| compound | symmetry | system | method | remark | result |
|---|---|---|---|---|---|
| NbAgCs$_2$S$_4$ | No. 70 | (010) facet, thickness t = 10.6 Å | r2SCAN+D3(BJ)+SOC | doubtful: it includes the strain energy of another functional's geometry | surface energy 0.3 J/m² |
| RhV$_3$Hf$_2$ | No. 166 | $\mathrm{Y_{Hf}}$, substitution level 1/8 | MVS | doubtful: the average over energy may be far from the value at the Fermi level itself, and can even change the other way | density of states within about 0.4 eV of the Fermi level 0.873 states/eV per atom |
| CuPt$_2$Hf | No. 139 | (100) facet, thickness t = 7.9 Å | MS-B86bl | - | density of states within about 0.2 eV of the Fermi level 0.831 states/eV per atom |
| Al$_4$Ga$_3$N$_3$As$_4$ | No. 44 | - | DFT (PBEsol) | - | density of states within about 0.4 eV of the Fermi level 0.138 states/eV per atom; shear modulus (Hill average) 47.11 GPa; Young's modulus (Hill average) 122.5 GPa; Poisson's ratio (Hill average) 0.299; Vickers hardness (empirical estimate) 7.114 GPa |
| W$_3$Nb$_4$C$_3$N$_4$ | No. 156 | - | MS2 | - | density of states within about 0.4 eV of the Fermi level 0.191 states/eV per atom |
| ordered AgSn$_{0.5}$Si$_{0.5}$Te$_2$ | No. 42 | neutral $\mathrm{V_{Sn}}$, supercell size: 32 atoms, reference: pure elements | MACE-MPA-0 (machine-learned potential) | - | defect formation energy 0.3 eV |
| M-type GdTaO4 | C2/c | (110) surface, 9.6 Å film | DFT (r2SCAN) | - | largest spin moment on one atom 6.931 μB |
| InCuAuTi | No. 216 | - | DFT (PBEsol) | without LO-TO splitting | top optical phonon 178 cm⁻¹ |
| silver antimony telluride | No. 164 | neutral $\mathrm{V_{Te}}$ (next to 6 Sb), supercell size: 36 atoms, reference: pure elements | r2SCAN+D3(BJ) | doubtful: the cells may differ in a second way, such as a distortion that only some of them made, so their differences needn't come from the stated change | defect formation energy -0.6 eV |
| Ta3W2N5 | P-6m2 | neutral Ta-on-W antisite, 40-atom cell | DFT (r2SCAN) | - | density of states within about 0.4 eV of the Fermi level 0.324 states/eV per atom |
| CdPd$_3$ | No. 194 | - | optB86b-vdW | - | energy of formation -0.2 eV per atom |
| Bi$_2$RuZr$_6$ | No. 157 | neutral $\mathrm{V_{Bi}}$, supercell size: 27 atoms, reference: pure elements | vdW-DF2 | doubtful: it includes the strain energy of another functional's geometry | defect formation energy 1.9 eV |
| NiRu$_3$Sc$_2$ | No. 166 | $\mathrm{Mn_{Sc}}$, substitution level 1/8 | DFT (PBEsol) | - | substitution energy 2.2 eV |
| distrontium silicide | No. 62 | (110) facet, thickness t = 8.6 Å | DFT (LDA) | doubtful: it includes the strain energy of another functional's geometry | surface energy 0.7 J/m² |
| Zn8N4HF3 | C222 | - | DFT (r2SCAN) | doubtful | hole mass (harmonic mean over directions) 0.918 m_e |
| Zr$_2$Hf$_3$C$_3$N$_2$ | No. 8 | $\mathrm{H_{C}}$ (site 1 of 3), substitution level 1/9 | DFT (PBEsol) | doubtful | substitution energy 1.1 eV |